Task: estimate the LAK with a full core hole on r2SCAN geometries result for the O atom (of those within 4 Å) whose 1s level changes most at an O vacancy (charge +2) in amorphous In-Ga-Zn-O (In:Ga:Zn = 1:3:6) (remark: such values missed their lab check; a learned potential made the glass; some sites aren't minima in HSE06; most sites include a lasting rearrangement of the glass).
Answer: center of gravity of the O K-edge absorption from 528 to 548 eV (mean of 37 sites, 1 eV broadening, energy scale calibrated to the measured ZnO peak) 538.51 eV, lowest of 37 site-resolved oxygen K-edge absorption centroids (taken from 528 to 548 eV, spectra broadened by 1 eV and calibrated to the experimental ZnO peak) 538.09 eV, max E_centroid across 37 sites for O K-edge XAS (528–548 eV, 1 eV broadening, calibrated on the measured ZnO peak) 539.01 eV, 1-sigma spread of the intensity-weighted mean energy of the O K-edge absorption over 37 sites 0.22 eV, normalized first moment of the O K-edge XAS (528 to 548 eV, 1 eV broadening, aligned to the measured ZnO peak), averaged across the 4 sites with bonds to 2 Ga and 1 Zn 538.71 eV and normalized first moment of the O K-edge XAS (528 to 548 eV, 1 eV broadening, aligned to the measured ZnO peak), averaged across the 3 sites with bonds to 2 Ga and 2 Zn 538.26 eV

Q: What does r2SCAN with half a core hole give for the O atom (of those within 4 Å) whose 1s level changes most at an O vacancy (charge +2) in amorphous gallium-zinc oxide (1:5 Ga:Zn) (remark: such values missed their lab check; a learned potential made the glass; some sites include a lasting rearrangement of the glass)?
A: The normalized first moment of the O K-edge XAS (528 to 548 eV, 1 eV broadening, aligned to the measured ZnO peak), averaged across the 5 sites with bonds to 1 Ga and 2 Zn is 538.89 eV, the normalized first moment of the O K-edge XAS (528 to 548 eV, 1 eV broadening, aligned to the measured ZnO peak), averaged across the 12 sites with bonds to 1 Ga and 3 Zn is 538.89 eV, the centroid of the O K-edge X-ray absorption spectrum between 528 and 548 eV, broadened by 1 eV, aligned to the experimental peak of ZnO and averaged over the 3 sites where O is coordinated by 3 Zn is 538.90 eV, the centroid of the O K-edge X-ray absorption spectrum between 528 and 548 eV, broadened by 1 eV, aligned to the experimental peak of ZnO and averaged over the 7 sites where O is coordinated by 4 Zn is 538.87 eV, the O K-edge XAS onset shift vs. the same atom without the defect (mean of 29 sites) is -0.25 eV and the ΔE_onset (O K-edge XAS, same atom with defect minus without, min over 29 sites) is -1.02 eV.

Q: What does r2SCAN with a full core hole give for a random O atom in amorphous In-Ga-Zn-O (In:Ga:Zn = 2:1:2) (in the absence of defects) (remark: such values missed their lab check; a learned potential made the glass)?
A: The center of gravity of the O K-edge absorption from 528 to 548 eV (mean of 56 sites, 1 eV broadening, energy scale calibrated to the measured ZnO peak) is 538.49 eV, the lowest of 56 site-resolved oxygen K-edge absorption centroids (taken from 528 to 548 eV, spectra broadened by 1 eV and calibrated to the experimental ZnO peak) is 537.98 eV, the max E_centroid across 56 sites for O K-edge XAS (528–548 eV, 1 eV broadening, calibrated on the measured ZnO peak) is 539.13 eV, the 1-sigma spread of the intensity-weighted mean energy of the O K-edge absorption over 56 sites is 0.27 eV and the normalized first moment of the O K-edge XAS (528 to 548 eV, 1 eV broadening, aligned to the measured ZnO peak), averaged across the 5 sites with bonds to 2 Ga and 1 Zn is 538.76 eV.